Computed values

Sr2MgAg2 in C2/c / r2SCAN meta-GGA / magnetization M: 0.00 μB/atom
wurtzite manganese selenide / Boltzmann equation in r²SCAN (remark: without scattering by spins) / κL,max/κL,min at 300 K (r2SCAN, BTE): 1.16 / κ_lat along the lowest-conductivity axis (T = 300 K, BTE, r²SCAN): 8.87 W/m·K / average κL at 300 K (BTE, r2SCAN): 9.34 W/m·K